Calculated properties

compound; case; theory; remark; result
amorphous SiO2 with 4.1 OH per 100 Å² of surface; "(cyclopentadienyl)tris(dimethylamido)hafnium adsorbed on a full inhibitor layer of benzotriazole (bound by benzotriazole + OH* → C6H4N3* + H2O; 2.1 per nm²), less one molecule per cell,, surface cell area 1.45 nm²"; transition-state theory on ωB97M-V//r²SCAN+rVV10; "not checked against measurements; one patch of a glass that a learned potential made; the reference layer relaxed to a lower form; the slab has a lower form; with estimated vibrations"; "Arrhenius activation energy of molecular desorption (250 °C) 0.99 eV; log10 of the rate constant of molecular desorption in s⁻¹ (150 °C) 7.3; log10 of the rate constant of molecular desorption in s⁻¹ (250 °C) 9.6; log10 of the rate constant of molecular desorption in s⁻¹ (350 °C) 11.1"
amorphous Si3N4 with surface densities of 4.3 NH2 and 4.3 NH per nm²; benzoic acid adsorbed, surface cell area 1.16 nm²; transition-state theory on r²SCAN+rVV10; "not checked against measurements; one patch of a glass that a learned potential made; the slab has a lower form"; "Arrhenius activation energy of molecular desorption (250 °C) 1.13 eV; log10 of the prefactor of molecular desorption in s⁻¹ (250 °C) 18.3; log10 of the rate constant of molecular desorption in s⁻¹ (150 °C) 4.8; log10 of the rate constant of molecular desorption in s⁻¹ (250 °C) 7.4; log10 of the rate constant of molecular desorption in s⁻¹ (350 °C) 9.1; log10 of the rate constant of molecular desorption in s⁻¹ (450 °C) 10.4"
clean W(110); "HfCl4 adsorbed on a full inhibitor layer of butyl(dimethylamino)dimethylsilane (bound by SiMe2(nBu)(NMe2) → SiC8H20N* + ½ H2; 2.0 per nm²), less one molecule per cell,, surface cell area 1.48 nm²"; transition-state theory on rev-vdW-DF2//r²SCAN+rVV10; "not checked against measurements; it binds more strongly between the inhibitors; with estimated vibrations"; "Arrhenius activation energy of molecular desorption (250 °C) 0.39 eV; log10 of the rate constant of molecular desorption in s⁻¹ (150 °C) 11.7; log10 of the rate constant of molecular desorption in s⁻¹ (250 °C) 12.7"
clean Ru(0001); pentanenitrile adsorbed, surface cell area 1.01 nm²; transition-state theory on optB88-vdW//r²SCAN+rVV10; not checked against measurements; "Arrhenius activation energy of molecular desorption (250 °C) 2.03 eV; log10 of the rate constant of molecular desorption in s⁻¹ (150 °C) -5.5; log10 of the rate constant of molecular desorption in s⁻¹ (250 °C) -0.8; log10 of the rate constant of molecular desorption in s⁻¹ (350 °C) 2.3; log10 of the rate constant of molecular desorption in s⁻¹ (450 °C) 4.6"